Computed values

crystal  symmetry  case  experiment  method  remark  result
BaCa2Sb2  Cmc21  -  -  DFT (PBEsol)  -  volume 35.1 Å³/atom
Si2CO6  C2  under uniaxial strain of +2.4% in the [010] direction  -  DFT-LDA  -  hole mass (harmonic mean over directions) 2.622 m_e; energy relative to the unstrained cell 1.804 meV/atom; uniaxial stress, positive in tension 2.755 GPa
Ga2AlNAs2  I-4m2  -  -  PET-OMAD-S (machine-learned potential)  -  formation energy -0.21 eV/atom
Ni2In3  P-3m1  (0001) plane strained biaxially by -2%  -  DFT (PBE)  doubtful  energy relative to the unstrained cell 8.957 meV/atom
InGaO3  R3c  (11-20) plane strained biaxially by +0.8%  unstrained InGaO3 (β-Ga2O3 type, C2/m): band gap 3.3 eV (approximate)  DFT (PBEsol)  -  computed band gap 1.60 eV
CaMg9Co2  P6/mmm  under uniaxial strain of +1.6% in the [1-100] direction  -  DFT (PBEsol)  -  lattice constant a 8.879 Å; lattice constant c 3.926 Å; density 2.358 g/cm³; mean distance to the nearest neighbour 2.718 Å; shortest distance from Mg to its first shell of neighbours 2.546 Å; longest distance from Mg to its first shell of neighbours 3.300 Å
ZrGa2-type TiAl2  -  under uniaxial strain of +2.25% in the [001] direction  -  WC  -  computed band gap 0.00 eV
RbBr  Pm-3m  (001) plane strained biaxially by -1%  unstrained RbBr (Fm-3m): static permittivity 5 (at 2 MHz)  PBEsol+D3(BJ)  -  static dielectric constant 6.4
MoVTe4  P-6m2  -  -  optB88-vdW  -  volume 26.8 Å³/atom
Sc4InN5  I4/m  +2% biaxial strain in the (001) plane  -  PET-OMat-S+D3(BJ) (machine-learned potential)  -  volume 11.8 Å³/atom
EuSnN2  P3m1  -  -  PET-OMat-S (machine-learned potential)  -  volume 18.5 Å³/atom
PtSeS  P-3m1  in the HfSeS lattice  -  PBE+D3(BJ)  -  elastic constant C11 132.5 GPa; elastic constant C12 33.46 GPa; elastic constant C13 0.64 GPa; elastic constant C33 -3.54 GPa; elastic constant C44 3.05 GPa